Rb4ZnCdGeSn (Cm), Cm order with 50% unlike pairs | DFT-r2SCAN | volume 38.4 Å³ per atom
tetragonal WRu<sub>2</sub>Ni<sub>3</sub>Al<sub>4</sub> (P4mm), +2% [110] uniaxial strain | PET-OMat-S (machine-learned potential) | volume 13.1 Å³ per atom
rhombohedral LaZrP<sub>2</sub> (R-3m) | PET-OMat-S (machine-learned potential) | formation energy -1.48 eV per atom
rhombohedral In<sub>4</sub>Al<sub>3</sub>Sb<sub>7</sub> (R3m), 29% unlike-species pairs, R3m ordering | DFT-r2SCAN | volume 32.7 Å³ per atom
rhombohedral manganese tribromide (R-3), ferromagnetic | r2SCAN+rVV10 | net magnetic moment 1.00 μB per atom
V2Rh3 (I4/mmm) | MS0 | calculated band gap 0.00 eV
tetragonal Cs<sub>2</sub>KSnOF<sub>5</sub> (I4mm) | CHGNet 0.3.0+D3(BJ) (machine-learned potential) | volume 20.1 Å³ per atom
monoclinic La<sub>3</sub>Al<sub>15</sub>Si<sub>5</sub>O<sub>37</sub> (Cc) | r2SCAN+D3(BJ) (remark: doubtful: the cell isn't fully relaxed) | volume 10.0 Å³ per atom
La2Pd3CuAl4 (P-4m2) | LDA (VWN) (remark: doubtful) | density of states within about 0.2 eV of the Fermi level 0.733 states/eV per atom
In3GaSe4 (P3m1), -2.4% uniaxial strain along [11-20] | r2SCAN+D3(BJ) | hole mass (harmonic mean over directions) 0.261 m_e | energy relative to the unstrained cell 3.576 meV/atom | uniaxial stress, positive in tension -1.705 GPa
orthorhombic Fr<sub>4</sub>CuBr<sub>3</sub> (Cmmm) | DFT-HSE06 | calculated band gap 2.50 eV
Kr (Fm-3m) | GLLB-SC | mean electron effective mass 0.56 electron masses [measured: Kr (solid, Fm-3m): electron mass 0.5 m_e (from Wannier series of methyl iodide impurity, impurity absorption spectra)]